Calculated properties

According to r2SCAN, Cl substituting for C in TiNbCN (space group R3m) (25% Cl) has a density of electronic states g(E) within roughly 0.4 eV on either side of the Fermi level of 0.409 states/eV per atom.

According to PBE, neutral Sb on the Bi site in In2SbBi (space group R3m, rhombohedral) (28-atom supercell under +0.8% (0001) biaxial strain ({111} of the parent cubic lattice)) has a calculated HOMO-LUMO energy gap ΔE_HL of 0.000 eV.

According to LDA, the (001) surface of Ruddlesden-Popper Ba2PbO4 (space group I4/mmm) (6.6 Å film) has an ionization potential of 3.5 eV.

At the MACE-MPA-0 (machine-learned potential) level, the (11-20) surface of ordered In0.5Al0.5P0.5As0.5 (space group R3m, rhombohedral) (6.2 Å thick) shows a surface energy per unit area of 0.5 J m-2.

According to PBE, a neutral vacancy on the Mg sublattice (site 1 of 2) in Mg2Sr (space group P6_3/mmc, hexagonal) (simulation box of 36 atoms) has a density of electronic states g(E) within roughly 0.4 eV on either side of the Fermi level of 0.698 states/eV per atom.

At the LDA level, an Ag-on-Sn substitution in SnSb2S2Te2 (space group R-3m, rhombohedral) (with 25% silver) shows a density of electronic states g(E) within roughly 0.4 eV on either side of the Fermi level of 0.325 states/eV per atom.

At the PBEsol level, the (100) surface of Fe2Ni3 (space group C2/m) (10.8 Å film) shows a work function Φ of 4.2 eV.

At the PBEsol level, SnZn2O4 (space group Pbam, orthorhombic) shows a volume per atom of 12 Å3/atom.